amorphous mixed oxide of indium, gallium and zinc in the atomic proportions 1:1:2, Zn atom (bonded to 5 O at 2.01 to 2.13 Å), defect-free, quenched sample 4 | LAK on r²SCAN geometries (remark: such values missed their lab check; a learned potential made the glass) | QCC C_Q for Zn-67 24.2 MHz
amorphous mixed oxide of indium, gallium and zinc in the atomic proportions 1:3:6, Zn atom (bonded to 4 O; to 5 O without the defect; 2.49 Å from the defect) at an O vacancy (charge 0; the missing O was bonded to 1 Ga and 3 Zn; nearest metals Zn at 2.1 Å, Zn at 2.1 Å, Zn at 2.5 Å, Ga at 2.6 Å and Ga at 3.1 Å) | r²SCAN (remark: such values missed their lab check; a learned potential made the glass) | QCC C_Q for Zn-67 27.4 MHz | quadrupole asymmetry parameter η 0.08
amorphous In-Zn oxide (In:Zn = 1:1), Zn atom (bonded to 4 O; 3.83 Å from the defect) at an O vacancy (charge 0; the missing O was bonded to 3 In and 1 Zn; nearest metals Zn at 1.9 Å, In at 2.1 Å, In at 2.2 Å, In at 2.7 Å and Zn at 3.3 Å) | LAK on r²SCAN geometries (remark: such values missed their lab check; a learned potential made the glass; the structure isn't a minimum in HSE06; it may ionize in a larger cell) | QCC C_Q for Zn-67 29.5 MHz
amorphous InGaZnO4, Zn atom (bonded to 5 O; to 4 O without the defect; 3.82 Å from the defect) at interstitial H (charge -1; as H on metal; nearest metals Zn at 1.8 Å, In at 1.8 Å, In at 2.6 Å, In at 3.2 Å and Ga at 3.3 Å) | HSE06 on r²SCAN geometries (remark: such values missed their lab check; a learned potential made the glass; usually not the lowest form at this charge; includes a lasting rearrangement of the glass) | QCC C_Q for Zn-67 -23.8 MHz
amorphous In-Ga-Zn oxide (In:Ga:Zn = 4:2:3), Zn atom (bonded to 4 O; 3.79 Å from the defect) at an O vacancy holding one H (charge +1; as H on metal; the missing O was bonded to 2 In and 2 Zn; nearest metals Zn at 1.8 Å, Zn at 1.9 Å, In at 2.0 Å, In at 2.6 Å and In at 3.7 Å) | r²SCAN (remark: such values missed their lab check; a learned potential made the glass) | QCC C_Q for Zn-67 34.4 MHz | quadrupole asymmetry parameter η 0.53
amorphous In-Zn oxide (In:Zn = 1:5), Zn atom (bonded to 5 O at 1.97 to 2.40 Å), defect-free, quenched sample 2 | r²SCAN (remark: such values missed their lab check; a learned potential made the glass) | QCC C_Q for Zn-67 9.4 MHz | quadrupole asymmetry parameter η 0.69
a-Ga-Zn-O (cation ratio Ga:Zn = 1:1), Zn atom (bonded to 3 O and 1 H; to 4 O without the defect; 1.66 Å from the defect) at an O vacancy holding one H (charge -1; as H on metal; the missing O was bonded to 2 Ga and 2 Zn; nearest metals Ga at 1.3 Å, Zn at 1.8 Å, Zn at 2.1 Å, Zn at 3.2 Å and Zn at 3.4 Å) | LAK on r²SCAN geometries (remark: such values missed their lab check; a learned potential made the glass; metals trap two of the electrons, and in HSE06 such forms are almost never as stable as charge +1) | QCC C_Q for Zn-67 25.7 MHz
amorphous mixed oxide of indium, gallium and zinc in the atomic proportions 1:1:4, Zn atom (bonded to 5 O at 1.96 to 2.22 Å), defect-free, quenched sample 3 | r²SCAN with semicore states (remark: such values missed their lab check; a learned potential made the glass) | QCC C_Q for Zn-67 17.0 MHz
amorphous mixed oxide of indium, gallium and zinc in the atomic proportions 2:1:1, Zn atom (bonded to 3 O; 3.89 Å from the defect) at an O vacancy (charge 0; the missing O was bonded to 1 In, 1 Ga and 1 Zn; nearest metals Ga at 1.5 Å, In at 1.9 Å, Zn at 2.5 Å, Ga at 3.4 Å and Zn at 3.5 Å) | LAK on r²SCAN geometries (remark: such values missed their lab check; a learned potential made the glass) | QCC C_Q for Zn-67 52.3 MHz
a-Ga-Zn-O (cation ratio Ga:Zn = 1:2), Zn atom (bonded to 4 O; 2.89 Å from the defect) at interstitial H (charge +1; as a hydroxyl; nearest metals Zn at 2.5 Å, Zn at 2.5 Å, Zn at 2.7 Å, Zn at 2.9 Å and Zn at 3.2 Å) | LAK on r²SCAN geometries (remark: such values missed their lab check; a learned potential made the glass; includes a lasting rearrangement of the glass) | QCC C_Q for Zn-67 33.8 MHz
amorphous In-Ga-Zn oxide (In:Ga:Zn = 3:2:1), Zn atom (bonded to 5 O at 1.93 to 2.21 Å), defect-free, quenched sample 1 | LAK on r²SCAN geometries (remark: such values missed their lab check; a learned potential made the glass) | QCC C_Q for Zn-67 -16.9 MHz
amorphous In-Ga-Zn oxide (In:Ga:Zn = 5:1:6), Zn atom (bonded to 4 O; 3.57 Å from the defect) at an O vacancy holding one H (charge -1; as H on metal; the missing O was bonded to 1 In, 1 Ga and 2 Zn; nearest metals Zn at 1.9 Å, Ga at 1.9 Å, In at 2.2 Å, Zn at 2.3 Å and Zn at 3.4 Å) | LAK on r²SCAN geometries (remark: such values missed their lab check; a learned potential made the glass; it may ionize in a larger cell; metals trap two of the electrons, and in HSE06 such forms are almost never as stable as charge +1) | QCC C_Q for Zn-67 21.0 MHz
a-Ga-Zn-O (cation ratio Ga:Zn = 1:5), Zn atom (bonded to 4 O; 3.61 Å from the defect) at an O vacancy (charge +2; the missing O was bonded to 4 Zn; nearest metals Zn at 1.9 Å, Zn at 2.4 Å, Zn at 2.7 Å, Zn at 2.8 Å and Ga at 3.1 Å) | HSE06 on r²SCAN geometries (remark: such values missed their lab check; a learned potential made the glass; includes a lasting rearrangement of the glass) | QCC C_Q for Zn-67 -20.3 MHz
amorphous mixed oxide of indium, gallium and zinc in the atomic proportions 1:3:2, Zn atom (bonded to 3 O at 1.87 to 1.95 Å), defect-free, quenched sample 3 | r²SCAN (remark: such values missed their lab check; a learned potential made the glass) | QCC C_Q for Zn-67 45.3 MHz | quadrupole asymmetry parameter η 0.43
amorphous mixed oxide of indium, gallium and zinc in the atomic proportions 3:1:2, Zn atom (bonded to 4 O; 3.67 Å from the defect) at interstitial H (charge -1; as a hydroxyl; nearest metals In at 2.6 Å, In at 2.7 Å, In at 3.0 Å, In at 3.0 Å and In at 3.1 Å) | r²SCAN (remark: such values missed their lab check; a learned potential made the glass; the structure isn't a minimum in HSE06; it may ionize in a larger cell; metals trap two of the electrons, and in HSE06 such forms are almost never as stable as charge +1; includes a lasting rearrangement of the glass) | QCC C_Q for Zn-67 32.1 MHz | quadrupole asymmetry parameter η 0.50
amorphous mixed oxide of indium, gallium and zinc in the atomic proportions 2:2:1, Zn atom (bonded to 5 O; to 4 O without the defect; 3.75 Å from the defect) at interstitial H (charge -1; as H on metal; nearest metals Zn at 1.6 Å, In at 2.0 Å, In at 3.3 Å, Ga at 3.4 Å and In at 3.6 Å) | HSE06 on r²SCAN geometries (remark: such values missed their lab check; a learned potential made the glass; usually not the lowest form at this charge; includes a lasting rearrangement of the glass) | QCC C_Q for Zn-67 12.8 MHz
a-Ga-Zn-O (cation ratio Ga:Zn = 2:1), Zn atom (bonded to 4 O; 2.63 Å from the defect) at interstitial H (charge -1; as a hydroxyl; nearest metals Ga at 2.5 Å, Ga at 2.5 Å, Zn at 2.6 Å, Zn at 2.7 Å and Ga at 3.1 Å) | HSE06 on r²SCAN geometries (remark: such values missed their lab check; a learned potential made the glass; metals trap two of the electrons, and in HSE06 such forms are almost never as stable as charge +1; includes a lasting rearrangement of the glass) | QCC C_Q for Zn-67 -14.5 MHz
amorphous mixed oxide of indium, gallium and zinc in the atomic proportions 2:1:2, Zn atom (bonded to 5 O; 3.64 Å from the defect) at interstitial H (charge -1; as H on metal; nearest metals Ga at 1.7 Å, Ga at 1.8 Å, In at 2.7 Å, Zn at 3.0 Å and Ga at 3.3 Å) | LAK on r²SCAN geometries (remark: such values missed their lab check; a learned potential made the glass; usually not the lowest form at this charge) | QCC C_Q for Zn-67 -15.8 MHz
amorphous In-Ga-Zn oxide (In:Ga:Zn = 4:1:1), Zn atom (bonded to 4 O; 2.58 Å from the defect) at interstitial H (charge +1; as a hydroxyl; nearest metals In at 2.3 Å, In at 2.6 Å, Zn at 2.6 Å, In at 2.6 Å and In at 2.8 Å) | HSE06 on r²SCAN geometries (remark: such values missed their lab check; a learned potential made the glass) | QCC C_Q for Zn-67 -29.6 MHz